First-principles data

[DFT-PBE] germanium(II) sulfide, ultrathin sheet, -0.8% uniaxial strain in its plane, at right angles to a shortest lattice vector: IP = 4.51 eV
[DFT-HSE06] GaSbSeTe₂, ultrathin sheet (remark: doubtful): IP = 5.39 eV
[r2SCAN+rVV10] vanadium(III) oxide bromide, ultrathin sheet, +1.5% biaxial strain in its plane: IP = 5.63 eV
[BLYP] WMoS₄, ultrathin sheet: IP = 5.57 eV
[DFT-PBEsol] ZrSe2, sheet: IP = 5.53 eV
[HSEsol] Pb₂SSe, ultrathin sheet, +4% uniaxial strain along a shortest lattice vector, other dimensions held (remark: doubtful): IP = 4.89 eV
[DFT (LDA)] AlBCO, ultrathin sheet (remark: doubtful): IP = 4.73 eV
[DFT-PBE] WMo2S6, sheet: IP = 5.85 eV
[DFT-PBEsol] gallium(II) selenide, ultrathin sheet: IP = 5.88 eV
[HSE06@PBE] W₃S₅Se, ultrathin sheet (remark: doubtful): IP = 5.67 eV
[HSE06@PBE] tin(II) selenide, ultrathin sheet, +2% biaxial strain in its plane: IP = 4.90 eV
[rSCAN] InGaSe₂, ultrathin sheet (remark: doubtful): IP = 6.31 eV
[revPBE+D3(BJ)] BiSb5Se3Te6, sheet, +1.5% uniaxial strain along a shortest lattice vector: IP = 4.97 eV
[DFT-PBE] WMoO₆, ultrathin sheet, +2.4% biaxial strain in its plane (remark: doubtful): IP = 8.36 eV
[HSEsol] HfSeTe, ultrathin sheet: IP = 5.07 eV
[DFT-PBEsol] SnGeBi₄Te₈, ultrathin sheet: IP = 4.95 eV
[DFT-PBEsol] tungsten(IV) oxide, ultrathin sheet: IP = 6.34 eV
[DFT-PBE] GeBiSbTe₄, ultrathin sheet (remark: doubtful): IP = 5.04 eV
[DFT-r2SCAN] Sn₂SeTe₃, ultrathin sheet (remark: doubtful): IP = 5.35 eV
[PW91] Mo₂SeS₃, ultrathin sheet, -0.8% uniaxial strain along a shortest lattice vector: IP = 5.75 eV
[rSCAN] GaTe, sheet, +0.75% uniaxial strain along a shortest lattice vector: IP = 5.59 eV
[HSE06@PBE] BiSb3Se6, sheet: IP = 5.71 eV
[DFT-PBEsol] WSSe, sheet, +1.5% biaxial strain in its plane (remark: doubtful): IP = 5.84 eV
[DFT-PBE] Hf3TiSSe7, sheet, +1% biaxial strain in its plane: IP = 5.67 eV